Simulation summary

TiNiGe4 (F222) | HSE06 hybrid DFT | density of states within about 0.2 eV of the Fermi level: 0.380 states/eV per atom
Zr2CrMnFe2 (Cmcm) | DFT (PBEsol) | longitudinal speed of sound in a polycrystal: 5.723 km/s | transverse speed of sound in a polycrystal: 2.791 km/s | elastic Debye temperature: 388.0 K